Calculated properties

PBEsol gives zinc replacing copper (ZnCu) in tetragonal ZrCuGaGe [P4/nmm, No. 129] (sublattice concentration 1/8) a ΔE_sub of 0.00 eV.

r2SCAN gives Zn substituting for In in InGa2BAs4 [R3m] (1 in 4) a ΔE_sub of -0.27 eV.

HSE06 predicts that cadmium replacing chromium (CdCr) in rhombohedral Na3CrH6 [R-3, No. 148] (sublattice concentration 1/7) (remark: doubtful: it includes the strain energy of another functional's geometry) has a ΔE_sub of 4.13 eV.

HSE06 predicts that hafnium replacing niobium (HfNb) in cubic TaNb [Fd-3m, No. 227] (sublattice concentration 1/16) has a ΔE_sub of 0.43 eV.

r2SCAN predicts that silver replacing gold (AgAu) in L10 AuCu (sublattice concentration 1/16) has a ΔE_sub of 0.25 eV.

r2SCAN gives zinc replacing gallium (ZnGa) (site 2 of 3) in orthorhombic Ga6AlSb7 [Imm2, No. 44] (sublattice concentration 1/12) a ΔE_sub of 0.45 eV.

MACE-MPA-0 (machine-learned potential) predicts that silver replacing zirconium (AgZr) (8-fold site) in D88 Zr5Si3 (sublattice concentration 1/20) has a ΔE_sub of 1.75 eV.

PET-OMat-S (machine-learned potential) gives nickel replacing silver (NiAg) in cubic Zr6AuAg [Pm-3, No. 200] (sublattice concentration 1/4) a ΔE_sub of -0.15 eV.

SevenNet-l3i5 (machine-learned potential) gives N substituting for O in Sc3ZnO [P63/m] (1 in 6) a ΔE_sub of 2.02 eV.

r2SCAN+D3(BJ)-ATM predicts that bromine replacing iodine (BrI) (site 2 of 4) in triclinic RaI4 [P-1, No. 2] (sublattice concentration 1/24) (remark: doubtful: it includes the strain energy of another functional's geometry) has a ΔE_sub of -0.41 eV.

rMS-RPBEl predicts that Sn substituting for In in Mg2Pd9In [P4/mmm] (1 in 4) (remark: doubtful: it includes the strain energy of another functional's geometry) has a ΔE_sub of -0.44 eV.

PBEsol gives gallium replacing platinum (GaPt) in tetragonal CrPtPd6 [P4/mmm, No. 123] (sublattice concentration 1/4) a ΔE_sub of -1.79 eV.